Task: estimate the DD-PBE0 on HSE06 geometries result for a B-on-Si substitution paired with the H interstitial (B_Si–Hᵢ) in α-quartz SiO₂ (charge +1, spin 1/2, about C1 symmetry, nucleus: O with 1 B at 1.37 Å and 1 Si at 1.63 Å, 2.38 Å from the atom with the most spin) (remark: HSE06, which gave the structure, may spread the hole too far).
Answer: isotropic part of the ¹⁷O hyperfine tensor -1.04 MHz, electron–nuclear dipolar coupling constant T for ¹⁷O (A∥ = A_iso + 2T) -2.42 MHz, e²qQ/h for ¹⁷O -6.76 MHz and ∫(ρ↑ − ρ↓) dV over the atom's Voronoi cell 0.011 electrons

Task: estimate the r2SCAN result for a Ga atom (bonded to 4 O; 2.68 Å from the defect) at an O vacancy (charge +2; the missing O was bonded to 2 In and 1 Ga; nearest metals In at 2.1 Å, In at 2.3 Å, Ga at 2.7 Å, Ga at 3.3 Å and Ga at 3.9 Å) in low-density a-InGaZnO₄ (ρ = 4.75 g/cm³) (remark: not checked against measurements; a learned potential made the glass; without the cell's charged background, about 0.2 eV higher per unit of positive charge; with the core hole its sign may differ).
Answer: initial-state Ga 1s core-level binding energy shift relative to the Ga average in the defect-free film -0.04 eV and initial-state Ga 1s core-level binding energy shift relative to the same atom in the defect-free structure 0.14 eV

Task: estimate the B3LYP-D4/C-PCM with no outer waters result for [Zr(CHO₂)(OH)₃(H₂O)₂] in aqueous solution (distorted octahedral, singlet, ligand bound by 1 carboxyl O; ligand, in any protonation state: formate).
Answer: harmonic frequency of the highest-energy normal mode 3851 cm⁻¹

Task: estimate the r2SCAN-D4//ωB97X-D3(BJ) result for the gas-phase dissociative electron attachment e⁻ + GaCl2(SMe) → GaCl2 + SMe⁻ (remark: not checked against measurements).
Answer: 0 K thermochemical threshold energy 1.46 eV

Q: What does PBE0-D3(BJ) give for the gas-phase reaction Al(CH3CH(CH2)CH3)2(Me-amd) → Al(CH3NC(CH2)NCH3)(CH3CH(CH2)CH3) + CH3CH(CH3)CH3 (Me-amd: N,N'-dimethylacetamidinate) (remark: the same calculation in ωB97M-V missed its lab check on main-group barriers)?
A: The activation enthalpy at 298 K (one step) is 234.3 kJ/mol and the activation entropy at 298 K and 1 bar (one step) is -43 J/(mol K).

Task: estimate the G0W0 from r2SCAN + r2SCAN relaxation energies result for a C-on-N substitution (CN) in Al₇BN₈ (#8) (ordered alloy, Wyckoff position 2a, neighbors: 1 B + 3 Al, mean distance 1.83 Å) (remark: the host's gap may be too narrow; not converged with the cell's size; not checked against measurements).
Answer: (0/2+) thermodynamic transition level above the valence band edge 1.51 eV and (-/0) thermodynamic transition level above the valence band edge 1.91 eV

Q: What does r2SCAN+rVV10 give for the reaction N-H* + HfCp2Cl2 → N-Hf(C5H5)2Cl* + HCl (HfCp2Cl2 = dichlorobis(cyclopentadienyl)hafnium) at a full inhibitor layer of acetic acid (bound by AcOH + NH2* → C2H3O2* + NH3; 4.3 per nm²), less one molecule per cell, on amorphous Si3N4 with 4.3 NH2 and 4.3 NH per nm² (1.16 nm² cell) (remark: not checked against measurements; its edge-sharing tetrahedra may be unusually reactive; one patch of a glass that a learned potential made; the slab has a lower form)?
A: The transition-state energy referenced to the reactants at infinite separation is 2.00 eV, the energy barrier with respect to the adsorbed state is 3.05 eV, the change in transition-state energy on inhibition, inhibited minus uninhibited, most favourable site on each surface is 2.01 eV and the E(separated products) − E(separated reactants) is 0.94 eV.

Q: What does transition-state theory on r2SCAN+rVV10 give for (dimethylamino)trimethylsilane adsorbed on clean Mo(110) (1.12 nm² supercell)?
A: The Arrhenius E_des for intact molecular desorption at 250 °C is 1.30 eV, the log10(A_des / s⁻¹) for molecular desorption at 250 °C is 18.6, the log10 of the first-order rate constant for molecular desorption in s⁻¹ at 150 °C is 3.2, the log10 of the first-order rate constant for molecular desorption in s⁻¹ at 250 °C is 6.1, the log10 of the first-order rate constant for molecular desorption in s⁻¹ at 350 °C is 8.1 and the log10 of the first-order rate constant for molecular desorption in s⁻¹ at 450 °C is 9.5.

Q: What does r2SCAN+rVV10 give for the reaction Ga* + 3 F* + Sn(acac)2(g) → GaF2(acac)(g) + SnF(acac)(g) at the added Ga atom (originally bonded to 6 F) on GaF₃(011̄2) plus one GaF₃ unit (2.01 nm² surface cell) (remark: this method missed its lab check on which materials etch)?
A: The overall reaction energy per removed atom is 1.68 eV.

Q: What does r2SCAN+rVV10 give for a free-standing (001) film of 2 cation layers cut from tetragonal (P42/nmc) Hf0.5Zr0.5O2 (indexed on a 3.6 × 3.6 × 5.2 Å cell, Hf and Zr in alternate planes, with 2 × (O replaced by 2 F) on each face per 26 Å² cell) (remark: not checked against measurements; the film left that phase as it relaxed, and what it became depends on the search)?
A: The mean effective coordination number CN_eff for cation plane 1 from the top surface and its counterpart from the bottom surface is 6.9.

Q: What does PBE0-D3(BJ)//ωB97X-D3(BJ) give for the gas-phase reaction of Ir(acac)(CO)₂ with BCl₃ to give IrCl(CO)₂ and BCl₂OC(CH₃)(CHC(CH₃)(O)) by ligand exchange (acac: acetylacetonate) (remark: not checked against measurements)?
A: The molar reaction enthalpy Δ_rH at T = 298 K is -13.0 kJ/mol.

Q: What does rev-vdW-DF2 give for the reaction OH* → H* + O* on N-terminated ε-TaN(10-11) (remark: not checked against measurements)?
A: The reaction energy relative to isolated adsorbed species, without coadsorbate interactions is -1.10 eV.

Task: estimate the rev-vdW-DF2 result for the reaction AlH2(acac)* → AlH(acac)* + H* on Al-terminated θ-CuAl2(001) (acac: acetylacetonate) (remark: this method puts whole depositions too far uphill; the surface itself rearranges).
Answer: reaction energy relative to isolated adsorbed species, without coadsorbate interactions 0.13 eV

Task: estimate the optB88-vdW//rev-vdW-DF2 result for AlClF2 adsorbed on Al-terminated Al3Ta(110) (remark: the same calculation in rev-vdW-DF2 missed its lab check).
Answer: chemisorption or physisorption energy (negative if bound) -2.45 eV and formation energy relative to Al(s), HCl(g), HF(g) and H₂(g) -6.26 eV

Task: estimate the PBE0-D3(BJ)//ωB97X-D3(BJ) result for the gas-phase dissociative ionization e⁻ + MoCp2(NH2) → MoCp2⁺ + NH2 + 2 e⁻ (remark: not checked against measurements).
Answer: 0 K thermochemical threshold energy 8.05 eV

Task: estimate the r2SCAN result for the intrinsic stacking fault (ISF) on (111) in CdTe (#216) (electron concentration 2×10²⁰ cm⁻³).
Answer: dilatation normal to the fault plane 0.021 Å

Q: What does r2SCAN+rVV10 give for an N atom (bonded to 2 C, and to Zr of the surface) of intact adsorbed pyridine on clean m-ZrO₂(1̄11) (surface coverage 0.75 nm⁻²)?
A: The N–C bond length is 1.34 Å, the N(adsorbate)-Zr(surface) bond distance is 2.41 Å and the z coordinate relative to the highest non-hydrogen atom of the slab without adsorbate is 1.1 Å.

Task: estimate the r2SCAN+rVV10//rev-vdW-DF2 result for COOH(ads) → CO₂(ads) + H(ads) on the Pt(111) surface (remark: not checked against measurements).
Answer: reaction energy relative to isolated adsorbed species, without coadsorbate interactions 0.09 eV

Q: What does PBEsol at r2SCAN's lattice give for a substitutional Zn atom paired with the Li interstitial (Zn_Si–Liᵢ) in diamond cubic Si (#227) (charge -1, C3v symmetry, atom: the defect's Li, with 1 Zn and 9 Si as neighbours)?
A: The largest wavenumber from the one-atom partial Hessian (rest of the 64-site supercell frozen, one k-point) is 430 cm⁻¹.

Q: What does transition-state theory on rev-vdW-DF2//r2SCAN+rVV10 give for butylsilane adsorbed on bare TiN(100) slab (1.16 nm² supercell) (remark: not checked against measurements)?
A: The Arrhenius E_des for intact molecular desorption at 250 °C is 0.87 eV, the log10 of the first-order rate constant for molecular desorption in s⁻¹ at 150 °C is 9.2, the log10 of the first-order rate constant for molecular desorption in s⁻¹ at 250 °C is 11.2 and the log10 of the first-order rate constant for molecular desorption in s⁻¹ at 350 °C is 12.5.

Task: estimate the RPBE//rev-vdW-DF2 result for Al(CH₃CH(CH₂)CH₃)2(Cp)* → Al(CH₃CH(CH₂)CH₃)(Cp)* + CH₃CH(CH₂)CH₃* on the Al/Co-terminated CoAl(110) surface (remark: this method puts whole depositions too far uphill; the program warned about an electronic state).
Answer: reaction energy relative to isolated adsorbed species, without coadsorbate interactions -0.74 eV

Q: What does PBEsol on r2SCAN+rVV10 geometries give for an isolated slab with 6 metal-atom layers built from bulk ferroelectric Pca21 HfO₂ in the (001) orientation (polar axis c, 1×2 cell, with 2 × (OH⁻ added on the positive face and H⁺ added on the negative face), doped with 1 Y for Hf and 1 interstitial H per 52 Å² cell, dopants in the middle layers) (remark: not checked against measurements; includes a lasting rearrangement of the host; sensitive to the arrangement of H; its sign can depend on which middle layer the dopants took)?
A: The Δ[E_vac(+P face) − E_vac(−P face)] on doping is -0.18 eV.

Task: estimate the DD-r2SCAN + one-dimensional multiphonon theory with HSE06 coupling result for the F interstitial paired with the H interstitial (Fᵢ–Hᵢ) in monoclinic HfO₂ (#14) (total magnetic moment 0 μB for q = 0 and 1 μB for q = -1) (remark: one charge is never the lowest (negative U); from an extrapolated curve; such values missed their lab check badly, and real capture can be far faster).
Answer: direct multiphonon-emission cross section for conduction-band electron capture at 300 K, q = 0 1.2e-14 cm²

Task: estimate the r2SCAN + transition-state theory with a kT/h prefactor result for a two-Si-backed N dangling-bond trap near the Si₂N₂O-on-Si(001) interface (4.7 Å into the amorphous Si2N2O from interface 2, total charge 0, reaction: N-H + H′2 → N-H′ + HH′) (remark: one path at one site in one model; not checked against measurements).
Answer: decadic logarithm of the forward rate constant in 1/s, corrected for zero-point energy, at 125 °C -20.5, decadic logarithm of the forward rate constant in 1/s, corrected for zero-point energy, at 400 °C -6.6, log10(k_rev/s⁻¹) with zero-point energy correction at 125 °C -20.5 and log10(k_rev/s⁻¹) with zero-point energy correction at 400 °C -6.6

Task: estimate the transition-state theory on r2SCAN+rVV10 result for one H2 molecule in fluorosilicate glass (SiOF) with 7 atomic percent fluorine (model composition Si₃₆F₈O₆₈) (at one cell's limiting aperture, a ring window of 12 Si and 12 O atoms, centered 2.5 Å from the closest atom of the undeformed glass, nearest contact H–O 2.39 Å) (remark: not checked against measurements; the glass is a bond-switching model; uncertain by an order of magnitude or more; a real film may be far more permeable).
Answer: decimal logarithm of the permeability P (mol m⁻¹ s⁻¹ Pa⁻¹) of that simulation cell in the dilute-gas limit at 25 °C -13.6, decimal logarithm of the permeability P (mol m⁻¹ s⁻¹ Pa⁻¹) of that simulation cell in the dilute-gas limit at 200 °C -13.0, decimal logarithm of the permeability P (mol m⁻¹ s⁻¹ Pa⁻¹) of that simulation cell in the dilute-gas limit at 400 °C -12.7 and decimal logarithm of the permeability P (mol m⁻¹ s⁻¹ Pa⁻¹) of that simulation cell in the dilute-gas limit at 900 °C -12.2

Q: What does rev-vdW-DF2 give for Au_3 cluster on the clean α-Al₂O₃(0001) surface (most stable configuration found, no reaction with the surface) (remark: the same calculation in r2SCAN+rVV10 missed its lab check; the flat form isn't level)?
A: The −E_form per atom of the adsorbed cluster, relative to isolated adatoms (positive = stable) is 1.11 eV, the E_(N−1) + E_1 − E_N (adsorbed clusters and isolated adatom) is 1.21 eV, the per-atom energy with the bulk metal as zero is 1.25 eV and the average binding energy per atom of the supported cluster, free-atom reference (positive = bound) is 2.12 eV.

Q: What does r2SCAN+rVV10//rev-vdW-DF2 give for the RuO(acac) adsorbate on Ru(0001) (acac: acetylacetonate) (remark: the same calculation in rev-vdW-DF2 missed its lab check)?
A: The formation energy relative to Ru(s), CH₄(g), H₂O(g) and H₂(g) is 5.06 eV.

Q: What does PBEsol give for the Sr₃Ti₂O₇ member of the Ruddlesden-Popper homologous series (film orientation: (001), biaxial strain: -0.5%, space group: I4/mmm, axes: ideal Ruddlesden-Popper cell with a ≤ b) (remark: not checked against measurements)?
A: The lattice parameter along the a axis is 3.867 Å, the length of lattice vector b is 3.867 Å, the c lattice parameter is 20.290 Å, the V per formula unit is 151.70 Å3 and the average bond angle at anions shared by neighboring octahedra is 178.5 deg.

Task: estimate the r2SCAN-D4//ωB97X-D3(BJ) result for the gas-phase reaction Si(CH3)3(NHSi(CH3)3) + SiF(OSiH3)3 → SiF(CH3)3 + Si(CH3)3(NHSi(OSiH3)3) (second reactant: a molecular model of a fluoride; surface modeled: silica) (remark: not checked against measurements).
Answer: molar reaction enthalpy Δ_rH at T = 298 K -21.9 kJ/mol

Q: What does r2SCAN+rVV10 give for initially bare RuAl(110), after adsorbing 12.0 N per nm² (1.00 nm² cell) (remark: a rebuilt layer, which a real surface needn't reach; r2SCAN+rVV10's magnetism here may be an artefact)?
A: The mean net atomic charge (Bader) before modification, surface Ru that gains 1 added N neighbors is -1.94 e, the mean net atomic charge (Bader) after modification, surface Ru with 1 added N neighbours is -0.80 e, the average backbond length to Al before the modification for surface Ru bound to 1 of the added N (intact backbonds only) is 2.574 Å and the mean bond distance from surface Ru carrying 1 added N to its back-bonded Al neighbours, intact bonds, after modification is 2.673 Å.

Q: What does RPBE on r2SCAN+rVV10 geometries give for single strontium adatom on suspended monolayer WS₂ (1H polytype) without defects (remark: the same calculation in r2SCAN+rVV10 missed its lab check)?
A: The depth of the deepest binding site below the free-atom energy (positive if bound) is 0.23 eV and the transition-state energy relative to the isolated atom, for passage through the sheet is 7.23 eV.

Q: What does HSE06 give for the F interstitial (Fᵢ) in B-Ta₂O₅ (each chemical potential set to the energy per atom of the pure element) (remark: a lower state may be missing; the guest may have taken a host atom's site; not checked against measurements)?
A: The formation energy at the VBM for charge state +3 is -4.77 eV, the formation energy at the VBM for charge state +2 is -3.38 eV and the formation energy at the VBM for charge state +1 is -1.83 eV.